HfZn3 in P63/mmc, (10-10) surface by RPBE => adsorption energy of atomic hydrogen at the GGA-RPBE level -0.17 eV
LaIrGe in I41md by r2SCAN meta-GGA => bulk modulus B0 115 GPa
MgZnSnO4 in P4_322, (1 1 0) facet by r2SCAN meta-GGA => surface energy σ 1.36 J/m^2
NaZr3Te6 in P-3m1 by rev-vdW-DF2 => V/N 29.1 Å³ per atom
wurtzite AlN in P63mc, neutral N vacancy by r2SCAN meta-GGA => change in net spin moment caused by a single vacancy 1 Bohr magnetons
momoiite (Mn3V2Si3O12) by r²SCAN+U => bulk modulus B0 162 GPa
TbNi2GeP in I4mm, (1 0 3) facet by RPBE (remark: on the NiGe side of (103), next to Ni) => Ea(H2(g) dissociative adsorption, RPBE) 0.40 eV, ETS for H2 dissociation in RPBE 0.40 eV
Ag7SeS3 in Cm, (0 2 1) facet by r2SCAN meta-GGA (remark: perhaps lowered by a distortion) => surface energy σ 0.29 J/m^2
Ca2Ge in Fm-3m, (111) surface by r²SCAN+rVV10 => VBM depth below vacuum 2.93 eV
Ag2CdGeTe3Se in Cm, (010) surface by the study of adsorption in HSE06 (starting from r²SCAN+rVV10's structures) => CO adsorption energy (HSE06) -0.11 eV
Hf7N8 in P-1 by r²SCAN+rVV10 => G 173 GPa, E-modulus 423 GPa
Bi2TeO6 in Cmce, (1 3 1) facet by r2SCAN meta-GGA => VBM depth below vacuum 6.81 eV
Li3Ag3Sn in P6_3/m, (20-21) facet by r²SCAN+rVV10 => surface energy σ 0.96 J/m^2
ErPt in Pnma, (1 0 1) facet by r2SCAN meta-GGA => electron work function 2.80 eV
HfTi5C5 in C2/m, dilute Cr solute by DFT (PBEsol) => solution energy of Cr on the Ti site 1.08 eV, solution energy of Cr on the Ti site at saturation 1.08 eV, volume change per Cr atom substituting for Ti -4.0 Å³
Cd11Zn4TaTe16 in Cm by r²SCAN+rVV10 => V/N 32.8 Å³ per atom
YPd3Ga2 in P6/mmm, (21-31) facet by r2SCAN meta-GGA => surface energy σ 1.28 J/m^2
RbSrNb2O6 in P4/mmm by r²SCAN+rVV10 => formation enthalpy -3.01 eV per atom
Zr5NiSn3 in P63/mcm, (11-22) surface, no spin by DFT (PBEsol) (remark: perhaps lowered by a distortion) => surface energy σ 1.66 J/m^2
Sr2As in I4/mmm, (1 1 0) facet by r2SCAN meta-GGA => surface energy σ 0.35 J/m^2
SrBiS2F in P4/nmm, interstitial H by the study of a defect (r²SCAN+rVV10, against HSE06's band edges) => formation energy of the defect with the Fermi level at mid-gap, under growth conditions that favour it 0.34 eV
SrLaPd in Cmcm by HSE06 hybrid DFT => theoretical band gap 0.00 eV
In24V7PO56 in Fmm2 by HSE06 hybrid DFT => theoretical band-gap energy (incl. SOC) 2.80 eV
LiCa2Cu2 in Cmmm by r²SCAN+rVV10 => bulk modulus B0 29 GPa
MnFeB2 in Amm2 by r2SCAN meta-GGA => bulk modulus B0 240 GPa
Cu8Ga7RhO16 in C2/m by r²SCANh => net magnetization 0.00 μ_B/atom
B2 TiFe by r2SCAN meta-GGA => theoretical band gap 0.00 eV [experiment: band gap 0 eV (CsCl type, a metal, no gap)]
Ca5Cu2N4 in P4/ncc by r2SCAN meta-GGA => net magnetization 0.00 μ_B/atom
LaMgAl3O7 in Cmm2 by r2SCAN meta-GGA => net magnetization 0.00 μ_B/atom
Y2CI2 in P-3m1 by r²SCAN+rVV10 => bulk modulus B0 39 GPa
ThNi2Ge2 in I4/mmm, (1 0 3) facet, no spin by r2SCAN meta-GGA => electron work function 4.03 eV
Pd6Ag5Sb in Immm, (1 0 0) facet by r2SCAN meta-GGA => electron work function 4.63 eV